DFT results

trigonal aluminum vanadium oxide (Al$_{4}$V$_{2}$O$_{9}$) [P$\bar{3}$c1] by HSE => atomic volume 9.0 Å³ per atom
orthorhombic lanthanum vanadium oxide (LaV$_{3}$O$_{9}$) [C222$_{1}$] by DD-RSH-CAM with spin-orbit coupling => calculated band gap E$_{g}$ 6.01 eV
tetragonal manganese gallium germanide (MnGaGe) [P4/nmm], (1 1 2)-oriented surface by r²SCAN => vacuum work function 4.27 eV
cubic Zr-Ag-In compound ZrAgIn [F$\bar{4}$3m] by HSE => calculated band gap E$_{g}$ 0.13 eV
orthorhombic Mg$_{2}$GeSiN$_{4}$ [Pmn2$_{1}$] by HSE => calculated E$_{g}$^dir 3.97 eV
monoclinic dysprosium aluminum silicide (Dy$_{2}$Al$_{3}$Si$_{2}$) [C2/m] by r²SCAN => enthalpy of formation -0.59 eV atom⁻¹
chalcopyrite ZnGeAs$_{2}$(2 1 1) surface [I$\bar{4}$2d] by r²SCAN => γ$_{surf}$ 0.77 J/m^2
tetragonal Sr-Ag-Al compound SrAg$_{9}$Al$_{2}$(0 0 1) surface [I4$_{1}$/amd] by r²SCAN => γ$_{surf}$ 0.96 J/m^2
orthorhombic Ho$_{3}$O$_{4}$Cl(1 1 0) surface [Cmcm] by r²SCAN+rVV10 => γ$_{surf}$ 1.07 J/m^2
full-Heusler Ni$_{2}$TiIn by derived from VASP (r²SCAN) and from the RPA on formation and cohesion (on r²SCAN's orbitals) => RPA correction to the DFT formation energy 0.006 eV atom⁻¹
rhombohedral cadmium manganese telluride (CdMnTe$_{2}$) [R3m] by r²SCANh => enthalpy of formation -0.67 eV atom⁻¹
cubic Hf-Zn compound HfZn [Pm$\bar{3}$m] by r²SCAN => atomic volume 17.6 Å³ per atom